Ti3Pd2(1 0 1) surface (#123) (5.6 Å film) was studied in GGA-PBEsol, where its mean nearest-neighbor separation equals 2.617 Å, its distance between the top and bottom atomic planes of the slab equals 4.911 Å and its shortest interatomic distance equals 2.493 Å. A neutral O vacancy (site 1 of 4) in CrVP2O8F2 (P-1) (28-atom cell) was studied in HSE, where its calculated ε(lowest unoccupied) − ε(highest occupied) equals 2.465 eV, its total magnetization of the cell equals 8 μB and its maximum site-projected spin moment equals 2.840 μB. rhombohedral barium bismuthate(10-10) surface (3.6 Å film) was studied in AM05, where its ionization energy equals 4.69 eV. A neutral bismuth vacancy defect in Hf6PtBi (#200) (32-atom cell, from the pure elements) was studied in GGA-PBEsol, where its formation energy E_f equals 3.45 eV. Within SOGGA, Ag5Al(0 1 0) surface (#65) (6.0 Å film) (remark: doubtful) is found to have an E_vac − E_F of 4.39 eV. U2SbAsSe2(0 1 0) surface (#11) (4.0 Å film) was studied in DFT-LDA, where its magnetic moment per atom equals 0.83 μB per atom. Within r²SCAN, Sr2ScBiO6(0 1 0) surface (#14) (5.8 Å film) is found to have a surface energy σ of 1.19 J/m^2. TiRuPtAl (#99) was studied in PET-OMat-S (machine-learned potential), where its E_form equals -0.87 eV/atom. A phosphorus dopant on a selenium site (site 3 of 4) in a sheet of VPtSe4 (3.12% P) was studied in HSEsol, where its electron affinity χ equals 4.67 eV. Within DFT-LDA, Hf substituting for Zr (15-fold site) in Zr2CoGe2 (C2/m) (25% Hf) is found to have a D(E) averaged from about 0.4 eV below to about 0.4 eV above E_F of 0.673 states/eV per atom. Within r²SCAN, Sc2Cr2CSi2(1 0 0) surface (#12) (4.2 Å film) (remark: doubtful: the cell isn't fully relaxed) is found to have a surface energy σ of 2.26 J/m^2. Ta5W(0 1 0) surface (#65) (13.8 Å film) was studied in HSE (remark: doubtful: it includes the strain energy of another functional's geometry), where its surface energy σ equals 2.71 J/m^2. Ba5Sr4Mg (#123) was studied in SevenNet-l3i5 (machine-learned potential) (remark: without LO-TO splitting), where its highest-frequency Γ mode without LO–TO splitting equals 150 cm⁻¹. Within HISS, the (001) surface of TiSiO4 (P21/c) (9.5 Å film) is found to have an electron affinity χ of 3.57 eV. Within GGA-PBEsol, a lead dopant on an indium site (6-fold site) in Ni2Ag2In5Bi (#156) (1 in 15) is found to have a D(E) averaged from about 0.4 eV below to about 0.4 eV above E_F of 0.431 states/eV per atom. Within HSE06+D3(BJ), a nanosheet of ordered InTe0.5Se0.5 (#164) (1 layer) (remark: doubtful) is found to have an ionization energy of 5.83 eV. Pu2Ni2Sn(1 0 0) surface (#127) (7.0 Å film) was studied in DFT-LDA (remark: not the ground state), where its D(E) averaged from about 0.2 eV below to about 0.2 eV above E_F equals 3.593 states/eV per atom, its DOS spin polarization near E_F equals 88.25 % and its maximum site-projected spin moment equals 4.936 μB. TaRuGe(11-20) surface (#187) (6.4 Å film) was studied in GGA-PBEsol, where its surface energy σ equals 2.49 J/m^2. Within RS-DDH, ordered ZnS0.25Se0.75 (#115) is found to have a calculated widest gap in the density of states around E_F of 2.662 eV and a calculated ε(lowest unoccupied) − ε(highest occupied) of 2.662 eV. Within r²SCAN, Sr2Mg2ZnCu3Si4 (Cm) is found to have a volume of 18.6 Å³/atom. Within HSE, a neutral Zn vacancy in AgCu3Zn4 (P4/mmm) (32-atom cell) is found to have a D(E) averaged from about 0.4 eV below to about 0.4 eV above E_F of 0.217 states/eV per atom. Within GGA-PBEsol, a gold dopant on a copper site in GdAgCu4 (#216) (1 in 16) is found to have a lattice parameter along the a axis of 7.101 Å, an average distance from the dopant site to its 6 nearest neighbors of 2.577 Å and a lattice volume change on a per-atom basis of 2.030 %. RaCuB2O5 (#5) was studied in HSE (remark: doubtful), where its calculated widest gap in the density of states around E_F equals 3.859 eV. AgAl6(11-20) surface (#166) (4.3 Å film) was studied in r2SCAN+D3(BJ)-ATM, where its E_vac − E_F equals 4.25 eV. Fr2CdTe2 (#72) was studied in HSE, where its lattice parameter along the a axis equals 8.142 Å, its b equals 15.73 Å and its c-axis lattice parameter equals 7.550 Å. Within r²SCAN, V2CoPd(1 1 0) surface (#123) (5.5 Å film) is found to have an E_vac − E_F of 4.45 eV. Within GGA-PBEsol, the (101) surface of La2Cu2Ga (P4/mbm) (3.5 Å film) is found to have a D(E) averaged from about 0.2 eV below to about 0.2 eV above E_F of 0.983 states/eV per atom. Within r²SCAN, a niobium dopant on a hafnium site in ScHf2Co4Si4 (#12) (1 in 6) is found to have a substitution energy E_sub of 0.48 eV. The (10-10) surface of VAl5 (P6322) (4.2 Å film) was studied in GGA-PBEsol, where its surface energy σ equals 1.79 J/m^2. CaScTiPt2(1 0 0) surface (#119) (8.7 Å film) was studied in rev-vdW-DF2, where its calculated electronic band gap equals 0.00 eV. A thin film exposing the (001) face of LaRhAl2 (about 11 Å thick (on the ordered crystal's own axes)) was studied in HSE, where its E_vac − E_F equals 3.91 eV. A neutral selenium vacancy defect (site 5 of 6) in Cd5ZnSe6 (#156) (36-atom cell, from the pure elements) was studied in r²SCAN, where its formation energy E_f equals 3.10 eV.